Computed values

tantalum dioxide fluoride (TaO2F) (Ima2, no. 46), substitutional Mo impurity at the Ta site, 1 out of 8; HSE06 (remark: doubtful); total spin magnetic moment of the cell: 1 μ_B
inverse spinel nickel manganite (Imma, no. 74), neutral O vacancy (next to 3 Mn and 1 Ni), supercell of 28 atoms; BLYP; total spin magnetic moment of the cell: 2 μ_B; largest single-site spin moment (m_max): 4.193 μ_B
TaMnFeSn (F-43m, no. 216), neutral Mn vacancy, supercell of 32 atoms; MS1 (remark: doubtful: the moment doesn't fit the electron count, so bands are partly filled on this k-mesh); total spin magnetic moment of the cell: 30.01 μ_B; largest single-site spin moment (m_max): 2.925 μ_B
K3MoO3F3 (R3), Ta substituting for Mo, 25% Ta; PBEsol; total spin magnetic moment of the cell: 1 μ_B; largest single-site spin moment (m_max): 0.308 μ_B
MgPbSn2Te4 (P2/m, no. 10), substitutional Sb impurity at the Pb site, 1 out of 4; PBEsol (remark: doubtful); total spin magnetic moment of the cell: 0.112 μ_B; largest single-site spin moment (m_max): 0.032 μ_B
stannite Cu2HgSiTe4 (I-42m), W substituting for Hg, 1 in 4; r2SCAN+D3(BJ)-ATM (remark: doubtful: the moment doesn't fit the electron count, so bands are partly filled on this k-mesh); total spin magnetic moment of the cell: 1.852 μ_B; largest single-site spin moment (m_max): 1.086 μ_B
RhSbSe4, As substituting for Se (next to 1 Rh and 2 Sb) in a sheet, 1 in 24; HISS (remark: doubtful); total spin magnetic moment of the cell: 1 μ_B
Li3SbNi2O6 (C2/m, no. 12), neutral Li self-interstitial, supercell of 36 atoms; TASK; total spin magnetic moment of the cell: 11 μ_B; largest single-site spin moment (m_max): 1.624 μ_B
CoTeBr (C2/m, no. 12), neutral Co self-interstitial, supercell of 36 atoms; vdW-DF; total spin magnetic moment of the cell: 1.002 μ_B; largest single-site spin moment (m_max): 1.238 μ_B
Mg5ZnO6 (P4/mmm), Ag substituting for Zn, 1 in 4; Hartree-Fock (remark: doubtful); total spin magnetic moment of the cell: 0.000 μ_B; largest single-site spin moment (m_max): 0.000 μ_B
Co (Fm-3m), W substituting for Co, 1 in 27; PBEsol (remark: doubtful); total spin magnetic moment of the cell: 38.09 μ_B
LaCuS2 (P21/c, no. 14), substitutional As impurity at the S site (3-fold site), 1 out of 16; PBEsol (remark: doubtful); total spin magnetic moment of the cell: 0.192 μ_B; largest single-site spin moment (m_max): 0.035 μ_B